{"formula": "the reaction Rh(EtCp)(cod)* → Rh(EtCp)* + cod* on Rh(111) precovered with 7.6 O per nm²", "case": "1.57 nm² cell, cod: 1,5-cyclooctadiene", "xc": "optB88-vdW//rev-vdW-DF2", "remark": "the same calculation in rev-vdW-DF2 missed its lab check on clean surfaces' barriers; includes a transfer of charge that depends on the cell, and is probably overstated; the layer has a lower arrangement that the search missed; the search may have missed a lower arrangement of the layer; the path may rise further; only an estimate, as no saddle converged", "E_a from the adsorbed reactant [eV]": 1.31}
{"formula": "2H-molybdenum disulfide", "case": "N–F complex (N(S)–F(S)), 2H polytype, at the measured lattice, charge -1, Cs symmetry, local vibrational mode: the highest of 5", "xc": "DFT-r2SCAN", "harmonic wavenumber shift Δν for ¹⁵N-for-¹⁴N substitution at the defect's nitrogen atom [cm^-1]": -18.5}
{"formula": "a-InGaO (In:Ga = 1:2)", "case": "Ga atom (bonded to 5 O at 1.87 to 2.22 Å), defect-free quenched configuration #3", "xc": "LAK on r2SCAN geometries", "remark": "such values missed their lab check; a learned potential made the glass", "C_Q (e²qQ/h) of ⁷¹Ga [MHz]": -18.2}
{"formula": "Mo(CH2CHCH2)Cp(CO)2 adsorbed on Mo(321) precovered with 10.8 H per nm²", "case": "surface cell area 1.67 nm²", "xc": "RPBE//rev-vdW-DF2", "remark": "the same calculation in rev-vdW-DF2 missed its lab check on clean surfaces; an adsorbate's ring lies on the surface, and has nearly left its metal; an adsorbed state may be short-lived", "adsorption energy difference from the bare surface (positive if weaker) [eV]": 3.09}
{"formula": "wurtzite cadmium sulfide", "sg": "P6_3mc, No. 186", "case": "Cd-site Ca, growth conditions chosen to minimise the dopant's formation energy, chemical potentials of -3.37 eV (Ca) and 0 eV (Cd) referenced to the elements", "xc": "r2SCAN+rVV10 with HSE06 band edges", "remark": "not checked against measurements", "E_form at the VBM (q = +2) [eV]": 1.64, "E_form at the VBM (q = 0) [eV]": 0.82, "energy of defect formation with the Fermi level at the gap centre [eV]": 0.82}
{"formula": "hydroxylated monoclinic HfO2(-111) surface (2.3 terminal OH/nm², 2.3 bridging OH/nm²)", "case": "C atom (bonded to 3 H and Al, and to Hf of the surface) of intact adsorbed AlHMe2, areal coverage of 0.76 per square nanometer", "xc": "r2SCAN ΔSCF on r2SCAN+rVV10 geometries", "remark": "not checked against measurements; a bond of the surface opens", "core-level C 1s binding-energy shift (relative to C bonded to 3 H and Al in gaseous AlHMe2) [eV]": -1.41, "initial-state part of the C 1s shift (relative to C bonded to 3 H and Al in gaseous AlHMe2) [eV]": 0.11, "final-state (screening) part of the C 1s shift (relative to C bonded to 3 H and Al in gaseous AlHMe2) [eV]": -1.52}
{"formula": "amorphous In-Ga-Zn-O (In:Ga:Zn = 2:3:1)", "case": "O atom (bonded to 2 In, 1 Ga and 1 Zn; 2.98 Å from the defect) at interstitial H (charge -1; as H on metal; nearest metals Ga at 1.7 Å, In at 2.2 Å, Ga at 2.8 Å, Zn at 2.9 Å and In at 3.0 Å)", "xc": "HSE06 on r2SCAN geometries", "remark": "such values missed their lab check; a learned potential made the glass; usually not the lowest form at this charge; includes a lasting rearrangement of the glass", "NQCC C_Q for ¹⁷O [MHz]": -1.42}
{"formula": "amorphous In-Ga-Zn-O (In:Ga:Zn = 1:3:2)", "case": "O atom (neighbours Ga at 1.82 Å (which has 4 O), Zn at 2.07 Å (4 O), Zn at 2.15 Å (5 O), In at 2.22 Å (5 O); 3.13 Å from the defect) at an O vacancy holding one H (charge -1; as H on metal; the missing O was bonded to 2 Ga and 2 Zn; nearest metals Ga at 1.8 Å, Zn at 2.2 Å, Ga at 2.4 Å, Zn at 3.3 Å and Ga at 3.6 Å)", "xc": "r2SCAN ΔSCF", "remark": "not checked against measurements; a learned potential made the glass; metals trap two of the electrons, and in HSE06 such forms are almost never as stable as charge +1; without the cell's charged background, about 0.2 eV higher per unit of positive charge", "core-electron binding energy shift ΔCEBE of O 1s from the O mean in the defect-free film [eV]": -0.91}